DFT results

CsGeSbBr6 (#149) by r2SCAN (remark: doubtful) => mh* (harmonic average over directions) 4.598 m_0
CuYOTe (#129) by r2SCAN (remark: doubtful) => mh* (harmonic average over directions) 0.467 m_0
ZnBa2O2Br2 (#12) by r2SCAN (remark: doubtful: two programs disagree under PBEsol) => mh* (harmonic average over directions) 3.020 m_0
Cs2Rb2HFBr2 (P2/m) by PBEsol (remark: doubtful) => mh* (harmonic average over directions) 1.833 m_0
Sc4O4IBr3 (#8) by r2SCAN+D3(BJ) (remark: doubtful) => mh* (harmonic average over directions) 0.751 m_0
BaCa2Bi2 (P-3m1) by PBEsol => mh* (harmonic average over directions) 0.316 m_0, G_VRH 16.03 GPa, VRH-averaged elastic modulus E 40.67 GPa, elastic constant C11 51.22 GPa, elastic constant C12 23.09 GPa, elastic constant C13 20.98 GPa
AlAsSiSe (#156) by TASK => mh* (harmonic average over directions) 0.540 m_0
Sc3AlGeO8 (Cm) by PBEsol => mh* (harmonic average over directions) 1.953 m_0, G_VRH 55.85 GPa, VRH-averaged elastic modulus E 147.7 GPa, VRH Poisson's ratio 0.322, polycrystalline longitudinal sound velocity 7.191 km s⁻¹
GaPtZrLi (#216) by SCAN+rVV10 (remark: doubtful) => mh* (harmonic average over directions) 0.695 m_0
AuCs2H (#166) by PBEsol => mh* (harmonic average over directions) 0.535 m_0, G_VRH 5.08 GPa, VRH-averaged elastic modulus E 12.87 GPa, elastic constant C11 13.97 GPa, elastic constant C12 5.01 GPa
Sr4SbBr5 (#12) by EV93 => mh* (harmonic average over directions) 0.676 m_0
CaBeSSe (#156) by PBEsol+D3(BJ) => mh* (harmonic average over directions) 1.108 m_0
Zn2CaPI3 (#6) by r2SCAN => mh* (harmonic average over directions) 0.876 m_0
Ga2BAs2Sb (#44) by LDA => mh* (harmonic average over directions) 0.129 m_0
Al2S2Te (#109) by PBEsol => mh* (harmonic average over directions) 1.722 m_0, G_VRH 20.11 GPa, VRH-averaged elastic modulus E 48.65 GPa, elastic constant C11 60.46 GPa, elastic constant C12 9.20 GPa, elastic constant C13 14.95 GPa
Al3GaInAs5 (#44) by r2SCAN => mh* (harmonic average over directions) 0.231 m_0, G_VRH 41.55 GPa, VRH-averaged elastic modulus E 104.4 GPa, VRH Poisson's ratio 0.257, Vickers hardness (empirical model) 6.274 GPa
AgLaCaTe3 (#11) by TASK => mh* (harmonic average over directions) 0.531 m_0
AlCa2AsO6 (#225) by PBEsol (remark: doubtful) => mh* (harmonic average over directions) 0.917 m_0
Sr2CaBN3 (P4/mmm) by LDA (remark: doubtful) => mh* (harmonic average over directions) 0.618 m_0
Al4NP3 (#160) by r2SCAN+D3(BJ)-ATM => mh* (harmonic average over directions) 0.408 m_0
SrNiH6 (R-3m) by rSCAN => mh* (harmonic average over directions) 0.531 m_0
ZnMg3Ge2O8 (#166) by HSE06 (remark: doubtful) => mh* (harmonic average over directions) 1.391 m_0
SrPbNb2O8 (C2/m) by LDA (remark: doubtful) => mh* (harmonic average over directions) 2.674 m_0
IrPbKH6 (#216) by TASK (remark: doubtful) => mh* (harmonic average over directions) 2.657 m_0
CsFr2H3 (#139) by LDA+SOC => mh* (harmonic average over directions) 0.447 m_0, G_VRH 8.11 GPa, VRH-averaged elastic modulus E 19.85 GPa, elastic constant C11 22.27 GPa, elastic constant C12 12.51 GPa
bismuth niobate (#36) by r2SCAN => mh* (harmonic average over directions) 1.503 m_0
CdRbP (#194) by PBEsol (remark: doubtful: the gap is so narrow that the bands may be inverted) => mh* (harmonic average over directions) 0.064 m_0
CsK2AsO4 (I-42m) by r2SCAN (remark: doubtful) => mh* (harmonic average over directions) 3.635 m_0
BeZnSi2Sb4 (I-4) by WC => mh* (harmonic average over directions) 0.142 m_0
Zn2Cd4Se3STe2 (#5) by LDA => mh* (harmonic average over directions) 0.139 m_0
MgZnSn2P3Sb (P1) by PBEsol+D3(BJ) => mh* (harmonic average over directions) 0.152 m_0
Mg2TeSe (#123), m/n superlattice, m = 1, n = 1 by r2SCAN => mh* (harmonic average over directions) 0.379 m_0